DFT results

* hydroxylated (-111) face of monoclinic-phase HfO<sub>2</sub> bearing 2.3 terminal and 2.3 bridging OH groups per square nanometer, Cl atom (in Cl3Ge; bonded to Ge) of reacted GeCl4 (split into Cl3Ge (on Hf and O) and Cl (on Hf)), 0.76 nm⁻² coverage: HSE06 ΔSCF on r2SCAN+rVV10 geometries (remark: not checked against measurements; other products may be lower) core-level Cl 2p3/2 binding-energy shift (relative to Cl bonded to Ge in gaseous GeCl4) -2.86 eV